First-principles data

- gas-phase dissociative ionization e⁻ + AlF3(thf) → AlF3⁺ + THF + 2 e⁻, thf: tetrahydrofuran: r2SCAN-D4//ωB97X-D3(BJ) (remark: not checked against measurements) thermochemical threshold energy at 0 K 15.46 eV